First-principles data

With PBE0-D3(BJ)//ωB97X-D3(BJ), we obtain for the gas-phase abstraction Rh(C2H4)2(acac) + O → Rh(CH3C(O)CHC(CH2)O)(C2H4)2 + OH (acac: acetylacetonate) (remark: the same calculation in ωB97M-V missed its lab check on activation energies) a 298 K activation enthalpy for the triplet channel measured from the separated-reactant asymptote of -3.5 kJ mol⁻¹.